Relaxed structures from a DFT study of these cases:
- an S vacancy with added 2 F near the interface of amorphous HfO2 on monolayer WS2
- an S vacancy near the interface of amorphous HfO2 on monolayer WS2

They can include metastable forms and reference structures, such as a clean host or a free molecule. Learned potentials proposed many of the starting structures, and made any amorphous part.

A periodic cell (F2H8Hf46O96S31W16, charge +1, net moment 1 μB), relaxed in r2SCAN+rVV10:
199
Lattice="12.6808 0 0 0 10.9819 0 0 0 19.6542" pbc="T T T"
S 11.116 1.364 1.438
S 0.022 4.121 1.447
S 11.109 6.831 1.432
S 0.063 9.587 1.447
S 1.616 1.361 1.475
S 9.481 4.069 1.48
S 7.887 6.808 1.51
S 1.63 6.887 1.505
S 9.525 9.587 1.473
S 7.877 1.325 1.588
S 6.286 4.084 1.582
S 3.201 4.15 1.551
S 4.766 6.901 1.622
S 3.232 9.648 1.585
S 6.353 9.634 1.663
S 4.844 1.323 1.798
W 0.001 0.441 3.01
W 9.575 0.441 3.023
W 11.113 3.196 3.012
W 0.013 5.948 3.02
W 9.525 5.916 3.016
W 11.141 8.667 2.991
W 3.079 0.502 3.136
W 1.572 3.209 3.051
W 7.934 3.182 3.103
W 6.344 5.908 3.139
W 3.157 5.976 3.126
W 7.973 8.618 3.08
W 1.619 8.707 3.08
W 4.675 3.246 3.164
W 4.779 8.692 3.202
W 6.472 0.386 3.36
F 4.1 1.72 4.449
S 1.466 1.388 4.623
S 11.129 1.369 4.573
S 9.561 4.117 4.604
S 12.664 4.131 4.588
S 7.993 6.793 4.642
S 11.105 6.847 4.553
S 1.548 6.882 4.646
S 0 9.598 4.581
S 9.596 9.562 4.567
S 8.177 1.393 4.668
S 6.338 4.058 4.699
S 3.088 4.17 4.685
S 4.76 6.83 4.719
S 6.476 9.408 4.737
S 3.162 9.655 4.703
F 5.83 0.799 5.197
H 9.027 10.068 6.725
H 11.085 7.442 7.13
O 2.379 2.038 7.22
H 8.981 3.423 7.192
O 11.965 2.582 7.325
O 11.791 10.647 7.251
H 6.215 5.453 7.433
O 12.009 7.521 7.396
O 9.058 10.793 7.357
O 6.643 6.323 7.531
Hf 10.638 1.196 7.601
O 1.498 4.776 7.611
O 3.548 6.641 7.609
O 5.231 3.901 7.784
O 4.215 9.803 7.835
O 8.88 2.807 7.938
O 1.813 9.784 7.967
Hf 3.005 0.533 8.335
O 5.058 1.11 8.3
Hf 3.5 4.749 8.279
Hf 0.943 2.865 8.351
O 10.919 4.992 8.361
Hf 12.561 9.297 8.427
O 7.473 8.98 8.495
Hf 0.012 5.829 8.591
Hf 6.48 2.6 8.669
Hf 3.166 8.226 8.651
Hf 5.886 10.221 8.86
O 1.205 7.522 9.069
O 7.409 0.692 9.257
O 0.928 1.124 9.308
Hf 7.107 7.045 9.27
O 9.018 6.439 9.443
O 10.603 8.849 9.424
Hf 8.998 10.059 9.437
O 10.398 0.71 9.481
O 2.885 3.204 9.575
O 7.378 4.413 9.564
Hf 9.51 4.406 9.636
O 5.2 8.084 9.586
O 0.507 4.269 9.92
O 3.598 5.573 10.155
O 3.06 0.191 10.337
O 0.347 9.709 10.377
O 5.85 2.555 10.537
O 12.092 6.554 10.466
O 11.031 3.195 10.599
O 2.964 8.297 10.786
O 5.694 10.581 10.794
O 8.344 8.547 10.873
O 8.463 2.669 11.037
Hf 10.115 7.358 10.967
O 6.407 6.234 11.106
Hf 1.065 0.534 11.21
Hf 0.788 7.942 11.2
Hf 4.523 6.97 11.327
O 8.779 10.941 11.338
Hf 7.004 1.081 11.448
Hf 10.215 1.581 11.36
Hf 2.833 4.006 11.444
O 10.158 5.343 11.404
Hf 6.749 4.177 11.57
Hf 12.103 4.682 11.659
Hf 3.939 10.192 11.871
O 1.422 5.452 11.979
O 1.689 2.32 12.103
O 11.949 0.769 12.24
O 11.542 8.275 12.155
O 4.779 4.289 12.281
O 5.146 8.609 12.505
O 1.976 10.255 12.512
Hf 8.167 9.309 12.789
O 9.186 7.405 13.014
O 4.441 0.632 13.073
O 6.755 2.454 13.06
O 8.098 4.696 13.056
O 1.415 7.9 13.061
O 3.666 6.572 13.173
O 7.04 10.892 13.206
O 9.713 1.708 13.335
O 12.21 3.589 13.392
O 9.862 9.843 13.557
O 2.693 4.038 13.693
O 12.1 6.161 13.663
Hf 1.704 6.087 14.011
Hf 10.972 7.951 14.087
Hf 11.088 0.372 14.18
Hf 1.239 2.61 14.163
O 5.931 5.972 14.22
Hf 8.442 3.037 14.306
Hf 7.965 6.302 14.415
Hf 4.943 7.772 14.361
O 7.1 8.338 14.424
Hf 1.525 9.469 14.409
Hf 5.802 0.905 14.472
Hf 4.551 4.482 14.454
O 12.163 9.594 14.599
O 1.625 0.562 14.697
O 3.481 9.127 14.871
O 4.701 2.525 15.157
Hf 11.475 4.796 15.187
O 9.903 6.184 15.157
O 0.852 4.58 15.344
O 12.355 1.781 15.386
O 1.309 7.548 15.406
O 10.093 3.289 15.492
O 7.721 4.544 15.54
O 3.349 5.827 15.501
O 7.43 1.809 15.561
O 5.631 10.328 15.722
O 10.089 0.561 15.857
O 9.805 8.739 15.919
O 2.182 2.617 16.139
O 11.895 6.601 16.397
O 5.167 7.818 16.395
O 7.762 6.942 16.503
O 5.201 4.517 16.639
Hf 7.012 8.912 16.619
Hf 1.197 0.743 16.747
O 1.564 9.693 16.678
Hf 3.822 9.533 16.883
Hf 11.131 2.118 17.071
Hf 4.15 2.491 17.123
Hf 10.074 7.128 17.125
O 11.737 4.124 17.188
O 7.99 10.552 17.228
O 3.261 0.556 17.338
Hf 1.138 4.011 17.316
Hf 0.739 7.756 17.261
Hf 7.109 5.089 17.353
Hf 10.167 10.201 17.398
O 11.982 0.148 17.453
Hf 7.658 1.585 17.526
Hf 3.719 6.01 17.465
O 2.992 7.935 17.845
O 1.531 5.953 17.876
O 5.717 1.612 17.969
O 11.503 8.478 17.972
O 0.462 2.243 18.052
O 3.158 4.025 18.093
O 9.658 1.313 18.245
O 7.747 3.466 18.189
O 5.582 9.426 18.206
O 9.091 5.682 18.268
O 8.837 8.512 18.287
H 9.47 4.863 18.609
O 5.585 6.134 18.554
H 5.789 10.292 18.589
H 5.738 7.014 18.924
H 8.696 8.285 19.21

A periodic cell (F2H8Hf46O96S31W16, charge +1, net moment 1 μB), relaxed in r2SCAN+rVV10:
199
Lattice="12.6808 0 0 0 10.9819 0 0 0 19.6542" pbc="T T T"
S 4.195 1.367 1.411
S 2.613 4.117 1.444
S 5.779 4.126 1.428
S 1.028 6.847 1.445
S 2.598 9.621 1.418
S 1.016 1.338 1.453
S 7.386 1.352 1.457
S 10.545 1.369 1.528
S 8.967 4.104 1.496
S 12.125 4.095 1.476
S 10.541 6.849 1.473
S 4.192 6.87 1.457
S 7.381 6.871 1.475
S 5.803 9.625 1.464
S 8.951 9.633 1.516
S 12.113 9.618 1.457
W 2.611 0.449 2.981
W 5.778 0.464 2.985
W 1.051 3.175 3.028
W 4.202 3.202 2.959
W 7.345 3.191 3.02
W 2.618 5.938 3.019
W 5.781 5.947 3.017
W 8.949 5.946 3.043
W 12.139 5.937 3.03
W 1.034 8.681 2.998
W 4.191 8.719 3.004
W 7.348 8.694 3.047
W 10.553 8.68 3.032
W 12.14 0.441 3.062
W 8.943 0.466 3.076
W 10.551 3.203 3.073
F 4.222 1.398 4.173
S 1.077 1.35 4.589
S 7.305 1.376 4.604
S 10.546 1.366 4.637
S 2.656 4.081 4.576
S 5.747 4.096 4.566
S 8.927 4.114 4.608
S 12.162 4.119 4.607
S 10.545 6.847 4.595
S 1.052 6.859 4.582
S 4.199 6.881 4.572
S 7.35 6.86 4.598
S 2.607 9.617 4.552
S 8.95 9.577 4.587
S 12.149 9.57 4.582
S 5.744 9.652 4.593
F 3.173 0.606 6.232
H 9.017 10.093 6.727
H 11.245 7.507 7.029
H 9.069 3.441 7.193
O 11.959 10.694 7.225
O 12.138 2.563 7.319
O 12.153 7.568 7.351
O 9.216 10.776 7.375
H 6.356 5.444 7.492
Hf 10.763 1.207 7.559
O 2.862 2.606 7.614
O 6.803 6.308 7.571
O 1.548 4.846 7.653
O 3.672 6.596 7.671
O 5.423 3.926 7.848
O 8.999 2.811 7.93
O 4.399 9.768 7.89
O 1.976 9.758 7.972
Hf 3.199 0.544 8.195
O 5.269 1.104 8.278
Hf 3.632 4.691 8.281
O 11.071 4.982 8.366
Hf 0.044 9.341 8.394
Hf 0.972 2.995 8.491
O 7.636 8.975 8.514
Hf 0.115 5.923 8.594
Hf 6.673 2.607 8.689
Hf 3.31 8.224 8.663
Hf 6.056 10.216 8.894
O 1.322 7.57 9.091
O 1.183 1.135 9.186
O 7.59 0.687 9.286
Hf 7.277 7.031 9.298
O 10.777 8.844 9.431
Hf 9.176 10.054 9.439
O 10.563 0.724 9.454
O 9.198 6.443 9.462
O 2.98 3.197 9.646
O 7.558 4.428 9.593
O 5.373 8.06 9.616
Hf 9.677 4.405 9.663
O 0.613 4.335 9.95
O 3.798 5.488 10.202
O 3.251 0.129 10.284
O 0.477 9.776 10.347
O 12.261 6.583 10.52
O 6.032 2.552 10.554
O 11.221 3.196 10.603
O 3.115 8.271 10.782
O 5.879 10.579 10.823
O 8.514 8.546 10.886
O 8.657 2.672 11.03
Hf 10.284 7.362 10.984
Hf 1.293 0.545 11.13
O 6.578 6.222 11.145
Hf 0.927 8.026 11.199
Hf 10.416 1.57 11.348
Hf 4.688 6.96 11.31
O 8.98 10.934 11.346
Hf 7.206 1.075 11.447
O 10.321 5.343 11.422
Hf 3.065 3.991 11.559
Hf 6.938 4.169 11.594
Hf 12.264 4.703 11.714
Hf 4.106 10.186 11.857
O 1.61 5.369 12.03
O 1.892 2.301 12.107
O 12.157 0.778 12.212
O 11.705 8.318 12.168
O 4.995 4.241 12.357
O 5.3 8.598 12.502
O 2.114 10.234 12.466
Hf 8.35 9.305 12.796
O 9.369 7.4 13.027
O 1.588 7.873 13.046
O 4.586 0.625 13.077
O 6.955 2.433 13.066
O 8.286 4.684 13.076
O 3.846 6.537 13.172
O 7.212 10.879 13.198
O 9.903 1.706 13.324
O 12.377 3.558 13.407
O 12.257 6.138 13.641
O 10.037 9.842 13.573
O 2.9 3.997 13.73
Hf 1.894 6.075 14.019
Hf 11.15 7.949 14.098
Hf 11.281 0.37 14.153
Hf 1.419 2.579 14.163
O 6.117 5.966 14.248
Hf 8.628 3.018 14.316
Hf 5.119 7.759 14.347
Hf 8.149 6.293 14.428
O 7.278 8.327 14.419
Hf 1.696 9.454 14.387
Hf 5.972 0.896 14.453
Hf 4.753 4.473 14.508
O 12.345 9.594 14.594
O 1.816 0.542 14.684
O 3.646 9.103 14.849
O 4.896 2.508 15.184
Hf 11.655 4.777 15.19
O 10.083 6.163 15.168
O 1.035 4.564 15.336
O 12.546 1.756 15.386
O 1.468 7.539 15.391
O 10.277 3.269 15.502
O 3.522 5.817 15.515
O 7.611 1.788 15.561
O 7.901 4.531 15.552
O 5.798 10.307 15.679
O 10.29 0.541 15.838
O 10.022 8.709 15.907
O 2.367 2.595 16.133
O 12.085 6.567 16.399
O 5.333 7.809 16.384
O 7.947 6.948 16.515
Hf 7.17 8.91 16.592
Hf 1.373 0.722 16.741
O 5.381 4.513 16.652
O 1.738 9.675 16.66
Hf 3.984 9.512 16.858
Hf 11.315 2.1 17.065
Hf 4.326 2.451 17.138
Hf 10.271 7.106 17.132
O 11.927 4.103 17.185
O 8.177 10.525 17.203
O 3.431 0.532 17.337
Hf 1.328 3.992 17.306
Hf 0.926 7.736 17.26
Hf 7.287 5.084 17.361
Hf 10.359 10.181 17.37
O 12.165 0.135 17.464
Hf 7.833 1.562 17.522
Hf 3.896 5.996 17.481
O 3.161 7.925 17.836
O 1.723 5.928 17.88
O 5.889 1.547 17.968
O 0.651 2.229 18.044
O 11.72 8.453 17.96
O 3.348 3.997 18.094
O 9.827 1.307 18.217
O 7.873 3.443 18.195
O 5.748 9.466 18.152
O 9.272 5.647 18.254
O 9.094 8.51 18.298
H 5.934 10.364 18.473
H 9.657 4.837 18.607
O 5.758 6.146 18.552
H 5.924 7.018 18.932
H 9.003 8.329 19.238

A periodic cell (F2H8Hf46O96S31W16, charge +1, net moment 1 μB), relaxed in r2SCAN+rVV10:
199
Lattice="12.6808 0 0 0 10.9819 0 0 0 19.6542" pbc="T T T"
S 2.562 4.273 1.39
S 1.104 1.439 1.514
S 4.22 1.442 1.519
S 12.171 4.173 1.531
S 5.944 4.261 1.496
S 10.614 6.925 1.487
S 1.063 6.97 1.457
S 4.243 6.984 1.451
S 7.49 6.968 1.475
S 2.659 9.726 1.465
S 5.883 9.693 1.48
S 9.056 9.733 1.514
S 12.198 9.726 1.479
S 7.463 1.429 1.608
S 10.631 1.467 1.573
S 9.041 4.166 1.558
W 4.125 3.517 2.921
W 2.646 6.055 3.019
W 5.859 6.129 3.021
W 1.094 8.776 3.032
W 4.266 8.793 3.028
W 10.639 8.764 3.04
W 5.838 0.353 3.14
W 2.663 0.509 3.071
W 9.083 0.513 3.131
W 12.231 0.539 3.103
W 1.111 3.286 3.078
W 10.615 3.292 3.143
W 9.039 6.023 3.075
W 12.202 6.033 3.057
W 7.455 8.778 3.053
W 7.51 3.342 3.171
F 5.68 2.311 3.466
F 4.223 0.925 4.425
S 2.683 4.232 4.627
S 5.812 4.424 4.646
S 10.625 6.947 4.618
S 1.105 6.957 4.611
S 4.24 6.982 4.58
S 7.452 6.97 4.613
S 9.064 9.626 4.61
S 2.666 9.662 4.611
S 12.218 9.657 4.61
S 10.656 1.437 4.694
S 1.151 1.45 4.657
S 9.054 4.248 4.725
S 12.23 4.224 4.657
S 5.859 9.575 4.681
S 7.543 1.355 4.755
H 9.051 10.082 6.742
H 11.212 7.405 7.13
O 2.53 1.996 7.2
H 9.098 3.394 7.205
O 12.119 2.556 7.313
O 11.957 10.646 7.281
O 12.139 7.487 7.388
O 9.218 10.772 7.391
H 6.358 5.406 7.458
Hf 10.784 1.18 7.608
O 1.654 4.747 7.613
O 6.782 6.279 7.556
O 3.703 6.606 7.626
O 5.387 3.859 7.795
O 4.365 9.766 7.819
O 9.014 2.779 7.952
O 1.959 9.75 7.968
Hf 3.151 0.497 8.32
O 5.223 1.07 8.267
Hf 1.102 2.831 8.334
Hf 3.658 4.716 8.29
O 11.059 4.958 8.355
Hf 0.021 9.261 8.427
O 7.619 8.956 8.488
Hf 0.156 5.793 8.583
Hf 3.31 8.197 8.649
Hf 6.641 2.567 8.682
Hf 6.028 10.184 8.871
O 1.349 7.488 9.06
O 7.552 0.656 9.273
O 1.089 1.096 9.302
Hf 7.26 7.019 9.28
O 9.17 6.41 9.444
O 10.754 8.818 9.429
Hf 9.15 10.033 9.443
O 10.54 0.682 9.492
O 3.034 3.172 9.575
O 7.527 4.384 9.575
Hf 9.659 4.377 9.639
O 5.352 8.064 9.589
O 0.645 4.234 9.906
O 3.763 5.531 10.165
O 3.218 0.152 10.326
O 0.498 9.677 10.372
O 5.996 2.522 10.543
O 12.243 6.52 10.461
O 11.177 3.165 10.597
O 3.111 8.262 10.78
O 5.842 10.55 10.802
O 8.491 8.514 10.87
O 8.61 2.637 11.039
Hf 10.268 7.327 10.967
O 6.558 6.207 11.113
Hf 1.217 0.503 11.2
Hf 0.938 7.908 11.193
Hf 4.674 6.946 11.323
O 8.928 10.908 11.347
Hf 10.364 1.552 11.361
Hf 2.998 3.967 11.449
O 10.312 5.313 11.405
Hf 7.154 1.048 11.453
Hf 6.902 4.147 11.576
Hf 12.258 4.647 11.651
Hf 4.088 10.166 11.874
O 1.579 5.41 11.972
O 1.848 2.284 12.1
O 12.102 0.741 12.234
O 11.696 8.243 12.15
O 4.939 4.249 12.292
O 5.296 8.582 12.504
O 2.125 10.224 12.505
Hf 8.322 9.279 12.786
O 9.341 7.374 13.013
O 4.595 0.616 13.065
O 6.912 2.424 13.065
O 8.254 4.667 13.06
O 1.572 7.864 13.051
O 3.823 6.536 13.169
O 7.192 10.858 13.207
O 9.867 1.678 13.338
O 12.367 3.555 13.386
O 10.016 9.811 13.556
O 2.852 4.003 13.691
O 12.258 6.129 13.661
Hf 1.859 6.052 14.004
Hf 11.127 7.919 14.083
Hf 11.244 0.34 14.173
Hf 1.397 2.575 14.156
O 6.09 5.94 14.223
Hf 8.6 3.009 14.308
Hf 8.124 6.273 14.42
Hf 5.097 7.738 14.354
O 7.257 8.305 14.421
Hf 1.676 9.434 14.399
Hf 5.957 0.881 14.465
Hf 4.708 4.452 14.459
O 12.319 9.564 14.588
O 1.785 0.528 14.689
O 3.633 9.092 14.853
O 4.862 2.498 15.163
Hf 11.635 4.762 15.185
O 10.064 6.155 15.158
O 1.011 4.544 15.337
O 12.515 1.747 15.379
O 1.46 7.514 15.397
O 10.252 3.257 15.494
O 7.886 4.52 15.547
O 3.504 5.793 15.501
O 7.591 1.776 15.559
O 5.783 10.289 15.691
O 10.251 0.526 15.851
O 9.988 8.701 15.915
O 2.347 2.583 16.131
O 12.062 6.549 16.407
O 5.316 7.786 16.388
O 7.924 6.927 16.514
O 5.365 4.493 16.642
Hf 7.155 8.89 16.596
Hf 1.357 0.71 16.738
O 1.72 9.659 16.664
Hf 3.967 9.498 16.863
Hf 11.294 2.083 17.064
Hf 4.312 2.448 17.127
Hf 10.248 7.095 17.128
O 11.902 4.086 17.184
O 8.153 10.507 17.22
O 3.418 0.52 17.327
Hf 1.305 3.976 17.305
Hf 0.907 7.716 17.26
Hf 7.265 5.065 17.357
Hf 10.338 10.165 17.389
O 12.146 0.117 17.45
Hf 7.823 1.549 17.521
Hf 3.88 5.978 17.465
O 3.144 7.906 17.834
O 1.705 5.912 17.879
O 5.879 1.545 17.956
O 0.627 2.212 18.042
O 11.694 8.44 17.965
O 3.33 3.983 18.09
O 9.816 1.28 18.234
O 7.884 3.431 18.188
O 5.729 9.442 18.166
O 9.254 5.644 18.268
O 9.065 8.49 18.314
H 5.919 10.344 18.473
H 9.642 4.818 18.579
O 5.738 6.125 18.552
H 5.898 7.002 18.924
H 8.971 8.25 19.24

A periodic cell (F2H8Hf46O96S31W16, charge +1, net moment 1 μB), relaxed in r2SCAN+rVV10:
199
Lattice="12.6808 0 0 0 10.9819 0 0 0 19.6542" pbc="T T T"
S 0.974 1.355 1.447
S 4.156 1.384 1.403
S 2.571 4.132 1.434
S 5.741 4.141 1.423
S 0.986 6.862 1.435
S 4.154 6.885 1.446
S 2.556 9.638 1.407
S 12.068 9.636 1.45
S 7.347 1.37 1.456
S 10.503 1.387 1.527
S 8.927 4.121 1.497
S 12.082 4.11 1.473
S 7.343 6.888 1.472
S 10.498 6.865 1.471
S 5.763 9.644 1.457
S 8.907 9.651 1.51
W 2.57 0.465 2.971
W 5.737 0.481 2.979
W 1.011 3.191 3.022
W 4.161 3.219 2.951
W 7.305 3.208 3.02
W 2.578 5.955 3.007
W 5.741 5.964 3.01
W 8.908 5.963 3.042
W 12.099 5.954 3.024
W 0.992 8.697 2.987
W 4.15 8.735 2.994
W 7.305 8.712 3.041
W 10.511 8.697 3.026
W 8.902 0.482 3.075
W 12.1 0.457 3.058
W 10.51 3.219 3.073
F 4.179 1.416 4.164
S 2.564 9.631 4.54
S 1.042 1.365 4.583
S 7.263 1.392 4.602
S 10.508 1.381 4.637
S 2.616 4.099 4.567
S 5.703 4.113 4.561
S 8.886 4.131 4.609
S 12.124 4.136 4.603
S 1.014 6.875 4.572
S 4.157 6.898 4.562
S 7.306 6.878 4.594
S 10.506 6.865 4.592
S 8.906 9.592 4.582
S 12.109 9.585 4.574
S 5.7 9.668 4.585
F 3.164 0.593 6.227
H 9.011 10.082 6.725
H 11.256 7.492 7.027
H 9.081 3.426 7.19
O 11.979 10.684 7.223
O 12.151 2.55 7.315
O 12.165 7.553 7.347
O 9.237 10.757 7.373
H 6.373 5.426 7.489
Hf 10.778 1.192 7.554
O 2.88 2.592 7.611
O 1.563 4.832 7.649
O 6.821 6.29 7.568
O 3.689 6.58 7.668
O 5.439 3.91 7.845
O 9.013 2.795 7.926
O 4.414 9.753 7.884
O 1.991 9.741 7.969
Hf 3.214 0.528 8.19
O 5.284 1.088 8.272
Hf 3.649 4.675 8.278
O 11.085 4.967 8.362
Hf 0.059 9.326 8.39
Hf 0.987 2.98 8.485
O 7.652 8.96 8.509
Hf 0.129 5.907 8.591
Hf 6.689 2.591 8.685
Hf 3.325 8.208 8.658
Hf 6.07 10.199 8.89
O 1.337 7.553 9.086
O 1.199 1.12 9.181
O 7.605 0.67 9.281
Hf 7.293 7.015 9.294
O 10.577 0.709 9.45
O 10.793 8.828 9.428
Hf 9.192 10.037 9.435
O 9.214 6.427 9.459
O 2.995 3.182 9.643
O 7.574 4.412 9.59
O 5.389 8.046 9.611
Hf 9.693 4.389 9.659
O 0.626 4.318 9.945
O 3.815 5.471 10.2
O 3.266 0.113 10.279
O 0.492 9.761 10.342
O 12.278 6.567 10.517
O 6.048 2.535 10.55
O 11.236 3.18 10.599
O 3.131 8.255 10.777
O 5.893 10.562 10.819
O 8.529 8.529 10.882
O 8.672 2.655 11.027
Hf 10.3 7.345 10.98
Hf 1.308 0.529 11.125
O 6.594 6.206 11.141
Hf 0.943 8.011 11.195
Hf 10.431 1.553 11.345
Hf 4.704 6.945 11.306
O 8.995 10.918 11.342
Hf 7.221 1.058 11.443
O 10.337 5.326 11.419
Hf 3.083 3.973 11.557
Hf 6.954 4.153 11.59
Hf 12.28 4.686 11.71
Hf 4.121 10.17 11.853
O 1.626 5.349 12.026
O 1.909 2.284 12.103
O 12.172 0.761 12.207
O 11.721 8.302 12.165
O 5.013 4.223 12.354
O 5.315 8.582 12.497
O 2.129 10.217 12.461
Hf 8.365 9.288 12.792
O 9.385 7.383 13.023
O 1.605 7.855 13.041
O 4.602 0.609 13.073
O 6.971 2.416 13.062
O 8.303 4.667 13.073
O 3.863 6.519 13.166
O 7.227 10.861 13.193
O 9.918 1.689 13.32
O 12.394 3.541 13.403
O 12.273 6.121 13.638
O 10.053 9.825 13.569
O 2.917 3.979 13.726
Hf 1.91 6.057 14.015
Hf 11.297 0.352 14.149
Hf 11.166 7.932 14.094
Hf 1.436 2.562 14.159
O 6.134 5.949 14.244
Hf 8.644 3.002 14.312
Hf 5.134 7.741 14.342
Hf 5.988 0.879 14.449
Hf 8.166 6.276 14.425
O 7.295 8.31 14.415
Hf 1.712 9.437 14.382
Hf 4.77 4.455 14.504
O 12.362 9.577 14.589
O 1.833 0.524 14.68
O 3.662 9.086 14.844
O 4.913 2.491 15.181
Hf 11.672 4.76 15.187
O 10.101 6.147 15.165
O 1.052 4.546 15.332
O 12.562 1.738 15.381
O 1.484 7.521 15.386
O 10.294 3.252 15.498
O 7.918 4.515 15.549
O 3.539 5.8 15.511
O 7.628 1.77 15.557
O 5.815 10.291 15.675
O 10.307 0.523 15.835
O 10.042 8.691 15.904
O 2.384 2.577 16.129
O 12.103 6.545 16.399
O 5.349 7.791 16.379
O 7.964 6.933 16.514
O 5.398 4.497 16.649
Hf 7.185 8.893 16.586
Hf 1.391 0.705 16.736
O 1.755 9.657 16.655
Hf 4 9.495 16.853
Hf 11.333 2.081 17.061
Hf 4.343 2.433 17.135
Hf 10.29 7.089 17.129
O 11.944 4.083 17.182
O 8.194 10.504 17.201
O 3.448 0.514 17.333
Hf 1.346 3.974 17.302
Hf 0.945 7.717 17.257
Hf 7.304 5.067 17.358
Hf 10.379 10.163 17.368
O 12.183 0.117 17.46
Hf 7.851 1.543 17.517
Hf 3.912 5.977 17.477
O 3.178 7.907 17.831
O 1.742 5.91 17.878
O 5.907 1.528 17.963
O 0.669 2.211 18.04
O 11.743 8.435 17.956
O 3.366 3.978 18.091
O 5.766 9.445 18.147
O 9.844 1.288 18.212
O 7.89 3.424 18.189
O 9.291 5.628 18.249
O 9.123 8.494 18.304
O 5.773 6.13 18.548
H 5.952 10.343 18.471
H 9.676 4.816 18.597
H 5.939 7.003 18.925
H 9.043 8.304 19.242
